Simulation summary

DFT (LDA) predicts that Ca₂Pt₂SiGe [P2₁] (remark: doubtful: it includes the strain energy of another functional's geometry) has an energy relative to the composition-weighted average of CaPtSi and CaPtGe in their P213 forms of -4.505 meV per atom.